Computed values

W2MoSi6 in C2/m, +1.5% uniaxial strain along [100], other dimensions held by rev-vdW-DF2 => computed band gap 0.00 eV
AuNiIn8 in C222, orthorhombic by rSCAN => computed band gap 0.00 eV
K2PtBr4 in P4/mmm, tetragonal by B3LYP => computed band gap 3.14 eV
KTiSe2 in R3m, rhombohedral, (0001)-plane biaxial strain: -3% by r2SCAN => computed band gap 0.00 eV
SrPbHf2O6 in I-42m, tetragonal, in the SrPbTi2O6 lattice by vdW-DF2 => computed band gap 3.73 eV
Be4Se3S5 in P1, triclinic by HSE06@PBE => computed band gap 1.55 eV
BiRu2AsO6 in R3 by PBEsol => computed band gap 0.00 eV
α-NaS in P-62m, at 2 GPa by HSE06@PBE => computed band gap 1.83 eV
Na3AsSe3 in P213 by HSE03 => computed band gap 2.68 eV
MgSn2O3, atomically thin sheet, uniaxial strain of +1% parallel to the shortest primitive vector by HSE06@PBE => computed band gap 3.19 eV
K3MoBr6 in Fm-3m, cubic, in the K3MoCl6 lattice by HSE06@PBE => computed band gap 2.81 eV
DyTaO4 in P2/c, monoclinic by SCAN (remark: not the ground state) => computed band gap 1.35 eV
ZrSiC2 in P3m1, trigonal by r2SCAN+D3(BJ)-ATM => computed band gap 1.14 eV
cubic perovskite SrTiO3, ε_biax = -3% in the (111) plane, all other strains zero by PBEsol => computed band gap 1.85 eV [observed: unstrained SrTiO3 (Pm-3m): band gap 3.2 eV (bulk)]
AgNaBr2 in R-3m, on the lattice of AgNaCl2 by PBE+D3 => computed band gap 2.27 eV
ScInAlN3 in Imm2, orthorhombic, -1.5% axial strain in the [001] direction by HSE06 => computed band gap 3.35 eV